First-principles data

| crystal | system | functional | remark | result |
|---|---|---|---|---|
| MoOCl(ads) → MoCl(ads) + O(ads) on the Mo(321) surface | - | harmonic transition-state theory on r2SCAN+rVV10//rev-vdW-DF2 | the same calculation in rev-vdW-DF2 missed its lab check on barriers | log10 of the forward rate constant in s⁻¹ at 200 °C 7.1; log10 of the forward rate constant in s⁻¹ at 300 °C 8.2; log10 of the forward rate constant in s⁻¹ at 400 °C 8.9; log10 of the reverse rate constant in s⁻¹ at 300 °C, per site at unit coverages 6.0 |
| reaction Ru(PhEt)(chd)* → Ru(chd)* + PhEt* on Ru(0001) precovered with 7.5 NH per nm² | 1.59 nm² cell, PhEt: ethylbenzene, chd: 1,3-cyclohexadiene | harmonic transition-state theory on r2SCAN+rVV10//rev-vdW-DF2 | the same calculation in rev-vdW-DF2 missed its lab check on clean surfaces' barriers; DFT didn't follow the whole path; may be too fast, as any rise to the separated fragments isn't counted | log10 of the forward rate constant in s⁻¹ at 200 °C -2.5; log10 of the forward rate constant in s⁻¹ at 300 °C 0.1; log10 of the forward rate constant in s⁻¹ at 400 °C 1.9; log10 of the reactive sticking coefficient at 300 °C, neglecting site blocking by the layer -7.9 |